η-Ti₃NiAl₂N / DFT (r2SCAN) / net magnetic moment μ: 0.00 μB per atom
LiCaSb (No. 62) / DFT (r2SCAN) / enthalpy of formation: -1.11 eV/atom
PaZr₂ (No. 63), (110) surface / r2SCAN+rVV10 / surface energy σ: 2.05 J/m2
Sn₂Te₂Se (No. 62) / HSEsol / enthalpy of formation: -0.25 eV/atom